DFT results

Calculations on Ba3Ti2SnO9 (Cmm2) with HSE06 yield a calculated widest gap in the density of states around EF of 4.072 eV and a calculated E_gap (HOMO-LUMO) of 4.072 eV.

Calculations on orthorhombic MgLaRhSi2 (F222, #22) with HSE03 yield a density of states N(E) averaged over approximately EF ± 0.4 eV of 0.378 states/eV per atom.

With r2SCAN-L, we obtain for a neutral Ca vacancy (VCa) in cubic CaPd3S4 (Pm-3n, #223) (32-atom cell, chemical potentials of the pure elements) a formation enthalpy of 6.56 eV.

Calculations on Be replacing Mg (BeMg) in wurtzite MgTe (6.25% Be substitution) with HSE06 yield a lattice constant a of 4.533 angstrom, a lattice constant c of 7.387 angstrom, a mean distance between the dopant and its 4 nearest neighbours of 2.498 angstrom and a relative change in volume per atom of -2.462 %.

With AM05, we obtain for Sn substituting for Pt in orthorhombic PtSi (Pnma) (1 in 16) (remark: doubtful: it includes the strain energy of another functional's geometry) an energy of substitution of 4.16 eV.

With PBEsol+DMFT, we obtain for Br replacing S (BrS) (site 2 of 3) in hexagonal BeY3CrS7 (P63, #173) (substituted fraction x = 1/14) (remark: not the ground state) a largest long-lived d-shell local moment in the paramagnetic state of 3.838 Bohr magnetons and a largest instantaneous d-shell moment m_inst of 3.958 Bohr magnetons.

With r2SCAN+D3(BJ), we obtain for Br substituting for O (site 2 of 3) in Ruddlesden–Popper Sr3V2O7 (I4/mmm) (1 in 28) (remark: doubtful: the cells may be in different spin or electronic states, so their differences needn't come from the stated change) a density of states N(E) averaged over approximately EF ± 0.4 eV of 0.223 states/eV per atom.

With PBEsol, we obtain for orthorhombic Sn2CdTeS2 (Cmcm, #63) (remark: doubtful: the cell and its end members may not have kept one structure) a ΔE_mix vs. I4/mmm Sn2CdS3 and I4/mmm Sn2CdTe3 of 63.67 meV/atom.